Computed values

Within r²SCAN on HSE06 geometries, F on C's site next to a vacancy of Si in 4H-SiC (space group P63mc) (4H polytype, charge 0, spin 1/2, on the hexagonal site of C and the quasi-cubic site of Si, about C1 symmetry, nucleus: C with 4 Si at 1.88 to 1.90 Å, 2.93 Å from the atom with the most spin) (remark: in a test radical the isotropic part was over 25% off the all-electron value) is found to have a ¹³C isotropic hyperfine parameter a_iso of 18.0 MHz and a ¹³C anisotropic hyperfine parameter b (A∥ = a + 2b) of 5.95 MHz.